Sr2YTaO6 (space group P21/c); r2SCAN shifted to the HSE06 gap; refractive index extrapolated to infinite wavelength: 1.95; high-frequency dielectric constant: 3.81; n at 589 nm: 1.99; zero-frequency electronic birefringence Δn(0): 0.010; 589 nm birefringence: 0.011; Abbe value: 39
RbNaMgO2 (space group C2/c, no. 15); r2SCAN shifted to the HSE06 gap; refractive index extrapolated to infinite wavelength: 1.66; high-frequency dielectric constant: 2.75; n at 589 nm: 1.69; zero-frequency electronic birefringence Δn(0): 0.021; 589 nm birefringence: 0.023; Abbe value: 33
Na10CaSi12 (space group I-43m, no. 217); r2SCAN shifted to the HSE06 gap; refractive index extrapolated to infinite wavelength: 3.33; high-frequency dielectric constant: 11.1; n at 589 nm: 4.22; direct optical absorption onset E_onset at 1 μm⁻¹: 1.53 eV; calculated absorption onset energy minus bandgap: 0.16 eV; direct optical absorption onset E_onset at 10 μm⁻¹: 1.84 eV
KCu2IBr2 (space group P2_1/m, no. 11); r2SCAN+rVV10 shifted to the HSE06 gap; refractive index extrapolated to infinite wavelength: 2.00; high-frequency dielectric constant: 3.99; n at 589 nm: 2.06; zero-frequency electronic birefringence Δn(0): 0.062; 589 nm birefringence: 0.080; Abbe value: 20
SiP2Se6 (space group R3, no. 146); r2SCAN+rVV10 shifted to the HSE06 gap; refractive index extrapolated to infinite wavelength: 2.94; high-frequency dielectric constant: 8.65; n at 589 nm: 3.48; zero-frequency electronic birefringence Δn(0): 0.619; 589 nm birefringence: 0.985; direct optical absorption onset E_onset at 1 μm⁻¹: 2.00 eV
C14H10CdN6Zn (space group Cccm, no. 66); r2SCAN+rVV10 shifted to the HSE06 gap; refractive index extrapolated to infinite wavelength: 1.62; high-frequency dielectric constant: 2.62; n at 589 nm: 1.65; zero-frequency electronic birefringence Δn(0): 0.160; 589 nm birefringence: 0.176; Abbe value: 31
n = 2 Ruddlesden–Popper phase SrPr2Al2O7; r2SCAN shifted to the HSE06 gap; refractive index extrapolated to infinite wavelength: 1.95; high-frequency dielectric constant: 3.80; n at 589 nm: 1.98; zero-frequency electronic birefringence Δn(0): 0.031; 589 nm birefringence: 0.032; Abbe value: 49
C11H12N2O3S (space group P-1, no. 2); r2SCAN+rVV10 shifted to the HSE06 gap; refractive index extrapolated to infinite wavelength: 1.81; high-frequency dielectric constant: 3.26; n at 589 nm: 1.86; zero-frequency electronic birefringence Δn(0): 0.216; 589 nm birefringence: 0.240; Abbe value: 22
Rb3PaV2Te6 (space group C2/m); r2SCAN+rVV10 shifted to the HSE06 gap; refractive index extrapolated to infinite wavelength: 2.56; high-frequency dielectric constant: 6.57; n at 589 nm: 3.02; zero-frequency electronic birefringence Δn(0): 0.290; 589 nm birefringence: 0.669; direct optical absorption onset E_onset at 1 μm⁻¹: 2.05 eV
CoGeS (space group P2_1/c, no. 14); r2SCAN shifted to the HSE06 gap; refractive index extrapolated to infinite wavelength: 4.86; high-frequency dielectric constant: 23.6; n at 589 nm: 4.91; zero-frequency electronic birefringence Δn(0): 0.391; 589 nm birefringence: 0.662; direct optical absorption onset E_onset at 1 μm⁻¹: 0.86 eV
C23H22BrN3O3 (space group P1, no. 1); r2SCAN+rVV10 shifted to the HSE06 gap; refractive index extrapolated to infinite wavelength: 1.73; high-frequency dielectric constant: 3.00; n at 589 nm: 1.77; zero-frequency electronic birefringence Δn(0): 0.174; 589 nm birefringence: 0.194; Abbe value: 30
Li2MnO2 (space group P-3m1, no. 164); r2SCAN+U shifted to the HSE06 gap; refractive index extrapolated to infinite wavelength: 1.82; high-frequency dielectric constant: 3.32; n at 589 nm: 1.85; zero-frequency electronic birefringence Δn(0): 0.010; 589 nm birefringence: 0.012; Abbe value: 38
CuMg2WO6 (space group P1, no. 1); r2SCAN shifted to the HSE06 gap; refractive index extrapolated to infinite wavelength: 2.01; high-frequency dielectric constant: 4.05; n at 589 nm: 2.08; zero-frequency electronic birefringence Δn(0): 0.207; 589 nm birefringence: 0.248; Abbe value: 18
Na2Li2SrBi2 (space group R-3m, no. 166); r2SCAN+rVV10 shifted to the HSE06 gap; refractive index extrapolated to infinite wavelength: 3.08; high-frequency dielectric constant: 9.49; n at 589 nm: 4.23; zero-frequency electronic birefringence Δn(0): 0.108; 589 nm birefringence: 0.369; direct optical absorption onset E_onset at 1 μm⁻¹: 1.07 eV
Np2H2TeS (space group P-3m1, no. 164); r2SCAN shifted to the HSE06 gap; refractive index extrapolated to infinite wavelength: 2.96; high-frequency dielectric constant: 8.78; n at 589 nm: 2.98; zero-frequency electronic birefringence Δn(0): 0.022; 589 nm birefringence: 0.763; direct optical absorption onset E_onset at 1 μm⁻¹: 1.62 eV
BaAl2GeS6 (space group P1); r2SCAN shifted to the HSE06 gap; refractive index extrapolated to infinite wavelength: 2.22; high-frequency dielectric constant: 4.95; n at 589 nm: 2.31; zero-frequency electronic birefringence Δn(0): 0.044; 589 nm birefringence: 0.053; Abbe value: 20
LiCd4Ge5O14(OH) (space group P-1, no. 2); r2SCAN shifted to the HSE06 gap; refractive index extrapolated to infinite wavelength: 1.80; high-frequency dielectric constant: 3.24; n at 589 nm: 1.83; zero-frequency electronic birefringence Δn(0): 0.024; 589 nm birefringence: 0.024; Abbe value: 36
RhTe6Br3 (space group R-3c); r2SCAN+rVV10 shifted to the HSE06 gap; refractive index extrapolated to infinite wavelength: 3.40; high-frequency dielectric constant: 11.5; n at 589 nm: 4.67; zero-frequency electronic birefringence Δn(0): 0.266; 589 nm birefringence: 0.320; direct optical absorption onset E_onset at 1 μm⁻¹: 1.91 eV
RbLiNpCl6 (space group P-31c, no. 163); r2SCAN+rVV10 shifted to the HSE06 gap; refractive index extrapolated to infinite wavelength: 1.65; high-frequency dielectric constant: 2.74; n at 589 nm: 1.68; zero-frequency electronic birefringence Δn(0): 0.014; 589 nm birefringence: 0.017; Abbe value: 36
CdInICl2 (space group P2_1/m, no. 11); r2SCAN+rVV10 shifted to the HSE06 gap; refractive index extrapolated to infinite wavelength: 2.21; high-frequency dielectric constant: 4.87; n at 589 nm: 2.34; zero-frequency electronic birefringence Δn(0): 0.075; 589 nm birefringence: 0.098; Abbe value: 11
Li7TaO6 (space group R3, no. 146); r2SCAN shifted to the HSE06 gap; refractive index extrapolated to infinite wavelength: 1.79; high-frequency dielectric constant: 3.20; n at 589 nm: 1.82; zero-frequency electronic birefringence Δn(0): 0.032; 589 nm birefringence: 0.036; Abbe value: 40
K2Mg(CO3)2 (space group R-3m, no. 166); r2SCAN shifted to the HSE06 gap; refractive index extrapolated to infinite wavelength: 1.59; high-frequency dielectric constant: 2.52; n at 589 nm: 1.60; zero-frequency electronic birefringence Δn(0): 0.150; 589 nm birefringence: 0.157; Abbe value: 74
Rb2PbMgF6 (space group Fm-3m, no. 225); r2SCAN shifted to the HSE06 gap; refractive index extrapolated to infinite wavelength: 1.56; high-frequency dielectric constant: 2.42; n at 589 nm: 1.57; Abbe value: 51; direct optical absorption onset E_onset at 1 μm⁻¹: 6.74 eV; calculated absorption onset energy minus bandgap: 0.15 eV
Ca2CuFeO3S (space group P4/nmm, no. 129); r2SCAN shifted to the HSE06 gap; refractive index extrapolated to infinite wavelength: 2.28; high-frequency dielectric constant: 5.20; n at 589 nm: 2.40; zero-frequency electronic birefringence Δn(0): 0.097; 589 nm birefringence: 0.136; direct optical absorption onset E_onset at 1 μm⁻¹: 2.78 eV
Cs3BAs2 (space group C2/c); r2SCAN+rVV10 shifted to the HSE06 gap; refractive index extrapolated to infinite wavelength: 2.24; high-frequency dielectric constant: 5.00; n at 589 nm: 2.56; zero-frequency electronic birefringence Δn(0): 0.566; 589 nm birefringence: 1.018; direct optical absorption onset E_onset at 1 μm⁻¹: 2.40 eV
Cs4Pa3UO12 (space group Im-3m, no. 229); r2SCAN shifted to the HSE06 gap; refractive index extrapolated to infinite wavelength: 1.99; high-frequency dielectric constant: 3.98; n at 589 nm: 2.03; Abbe value: 40; direct optical absorption onset E_onset at 1 μm⁻¹: 5.79 eV; calculated absorption onset energy minus bandgap: 1.83 eV
Cs2PbF8 (space group C2/m); r2SCAN shifted to the HSE06 gap; refractive index extrapolated to infinite wavelength: 1.35; high-frequency dielectric constant: 1.82; n at 589 nm: 1.36; zero-frequency electronic birefringence Δn(0): 0.036; 589 nm birefringence: 0.037; Abbe value: 65
ordered BeTe0.5S0.5 (space group I-42d, no. 122); r2SCAN shifted to the HSE06 gap; refractive index extrapolated to infinite wavelength: 2.48; high-frequency dielectric constant: 6.17; n at 589 nm: 2.59; zero-frequency electronic birefringence Δn(0): 0.010; 589 nm birefringence: 0.013; Abbe value: 19
IrPSeS3 (space group C2/m, no. 12); r2SCAN+rVV10 shifted to the HSE06 gap; refractive index extrapolated to infinite wavelength: 2.86; high-frequency dielectric constant: 8.19; n at 589 nm: 3.16; zero-frequency electronic birefringence Δn(0): 0.627; 589 nm birefringence: 0.860; direct optical absorption onset E_onset at 1 μm⁻¹: 2.61 eV
Sr2PtHfO6 (space group C2/m, no. 12); r2SCAN shifted to the HSE06 gap; refractive index extrapolated to infinite wavelength: 2.14; high-frequency dielectric constant: 4.59; n at 589 nm: 2.20; zero-frequency electronic birefringence Δn(0): 0.018; 589 nm birefringence: 0.020; Abbe value: 27
BaAg2RuF8 (space group P2/m, no. 10); r2SCAN shifted to the HSE06 gap; refractive index extrapolated to infinite wavelength: 1.73; high-frequency dielectric constant: 2.99; n at 589 nm: 1.81; zero-frequency electronic birefringence Δn(0): 0.117; 589 nm birefringence: 0.200; direct optical absorption onset E_onset at 1 μm⁻¹: 2.51 eV
ordered CsK0.5Li0.5Se (space group Ibam, no. 72); r2SCAN+rVV10 shifted to the HSE06 gap; refractive index extrapolated to infinite wavelength: 1.98; high-frequency dielectric constant: 3.94; n at 589 nm: 2.08; zero-frequency electronic birefringence Δn(0): 0.016; 589 nm birefringence: 0.024; Abbe value: 13